DFT results

With HSE06-D3(BJ)//r2SCAN+rVV10 with a ωB97M-V cluster correction, we obtain for the etch step (*O)3SiF + PF5(g) → (*O)2SiF2 + *OPF4 (PF5 breaking the Si-O back bond) on a-SiO2 with 4.1 surface OH sites per nm² (at the Si that starts bonded to F at 1.58, O at 1.60, O at 1.61 and O at 1.63 Å, whose 1.60 Å bond breaks, 1.45 nm² cell) (remark: r2SCAN+rVV10 missed its lab check on barriers; one patch of a glass that a learned potential made; one site of one small amorphous model; the reference surface relaxed to a lower form; the surface is metastable, as it has a lower form) an activation barrier relative to the adsorbed reactants of 1.29 eV, an ETS (relative to separated reactants) of 0.84 eV, a reverse barrier of 0.74 eV and an overall activation energy (maximum energy increase from any state to any subsequent state) of 1.29 eV.